With r2SCAN, we obtain for Si [Fd$\bar{3}$m] (in shear on (110) along [1-10], other stresses relaxed) an energy increase ΔE relative to the unsheared crystal at 1.4% shear strain of 0.7 meV atom⁻¹, an energy increase ΔE relative to the unsheared crystal at 3.5% shear strain of 4.1 meV atom⁻¹, an energy increase ΔE relative to the unsheared crystal at 7% shear strain of 16.4 meV atom⁻¹, an energy increase ΔE relative to the unsheared crystal at 10.5% shear strain of 36.7 meV atom⁻¹, an energy increase ΔE relative to the unsheared crystal at 14% shear strain of 64.3 meV atom⁻¹ and an energy increase ΔE relative to the unsheared crystal at 17.5% shear strain of 98.3 meV atom⁻¹.
Calculations on dichlorobis(cyclopentadienyl)hafnium adsorbed on a full inhibitor layer of butanethiol (bound by BuSH + OH* → C4H9S* + H2O; 3.3 per nm²) on a-HfO$_{2}$ (6.7 OH/nm²) (1.19 nm² cell, gas at 10 Pa) with transition-state theory on HSE06-D3(BJ)//r2SCAN+rVV10 (remark: not checked against measurements; one patch of a glass that a learned potential made; with estimated vibrations) yield a log₁₀ of the equilibrium fractional surface coverage of the undissociated molecule at 250 °C, reactions excluded of -5.9.
Calculations on the OH(a) → H(a) + O(a) dissociation step on the Ru(0001) facet with r2SCAN+rVV10//rev-vdW-DF2 (remark: not checked against measurements) yield an energy change of the surface reaction, each species adsorbed on its own of -0.81 eV.
With PBEsol ΔSCF on r2SCAN geometries, we obtain for the O-C pair (O$_{\mathrm{i}}$–C$_{\mathrm{Al}}$) in α-Al$_{2}$O$_{3}$ [R$\bar{3}$c] (charge -3, atom: Al with 5 O at 1.76 to 2.27 Å and 1 C at 1.86 Å, 1.9 Å from the defect) (remark: such values missed their lab check, which had only other elements) an Al 2p core-level shift relative to the perfect crystal of -1.95 eV.